DD-RSH-CAM run on YAlGeO5 in Pbam, Sb substituting for Ge, 1 in 4 finished: calculated largest energy gap near the Fermi level = 2.931 eV, calculated energy of the lowest unoccupied state relative to the highest occupied state = 2.840 eV, total spin magnetic moment of the cell = 1 Bohr magnetons, largest local magnetic moment (spin contribution) = 0.139 Bohr magnetons
SOGGA run on BaSr2Zn in P4/mmm (remark: doubtful: it includes the strain energy of another functional's geometry) finished: E_f = -0.02 eV atom⁻¹